First-principles data

formula; theory; remark; result
Mg2SiO4(100) (Pnma) grown on TiO2(100) (P4_2/mnm); r2SCAN+rVV10 with HSE06 band edges; -; "valence band discontinuity ΔEv (positive if higher in Mg2SiO4) -0.766 eV; conduction band discontinuity ΔEc (positive if higher in Mg2SiO4) 2.64 eV"
CuBSe2(103) (I-42d) grown on CuGaS2(103) (I-42d); r2SCAN+rVV10 with HSE06 band edges; -; "valence band discontinuity ΔEv (positive if higher in CuBSe2) 0.485 eV; conduction band discontinuity ΔEc (positive if higher in CuBSe2) 0.646 eV"
SrTiO3(100) (Pm-3m) grown on BaZnOS(010) (Cmcm); r2SCAN+rVV10 with HSE06 band edges; -; "valence band discontinuity ΔEv (positive if higher in SrTiO3) -0.702 eV; conduction band discontinuity ΔEc (positive if higher in SrTiO3) -0.744 eV"
ZnSb2O6(100) (P4_2/mnm) grown on Ag2GeS3(110) (Cmc2_1); r2SCAN+rVV10 with HSE06 band edges; -; "valence band discontinuity ΔEv (positive if higher in ZnSb2O6) -2.57 eV; conduction band discontinuity ΔEc (positive if higher in ZnSb2O6) -1.38 eV"
P42/mbc SeO2(100) on Pna21 MgGeN2(010); r2SCAN+rVV10 with HSE06 band edges; -; "valence band discontinuity ΔEv (positive if higher in SeO2) -2.49 eV; conduction band discontinuity ΔEc (positive if higher in SeO2) -1.64 eV"
CsF(100) (Fm-3m) grown on Ge(100) (Fd-3m); r2SCAN+rVV10 with HSE06 band edges; -; "valence band discontinuity ΔEv (positive if higher in CsF) -5.05 eV; conduction band discontinuity ΔEc (positive if higher in CsF) 1.62 eV"
SnSe(100) (Pnma) grown on CaGa2As2(10-14) (R-3m); r2SCAN+rVV10 with HSE06 band edges; -; "valence band discontinuity ΔEv (positive if higher in SnSe) -1.46 eV; conduction band discontinuity ΔEc (positive if higher in SnSe) -0.882 eV"
NaTmS2(10-14) (R-3m) grown on Ga2Se3(010) (Cc); r2SCAN+rVV10 with HSE06 band edges; 4f levels left out; "valence band discontinuity ΔEv (positive if higher in NaTmS2) -1.12 eV; conduction band discontinuity ΔEc (positive if higher in NaTmS2) -0.0122 eV"